DFT results

With r2SCAN shifted to the HSE06 gap, we obtain for the silver scandium fluoride AgScF4 (space group P2_1/c, monoclinic) a refractive index extrapolated to infinite wavelength of 1.58, a high-frequency dielectric constant of 2.49, a RI at 589 nm of 1.59, a birefringence in the long-wavelength limit of 0.055, an optical anisotropy Δn (589 nm) of 0.059 and a V_d of 57.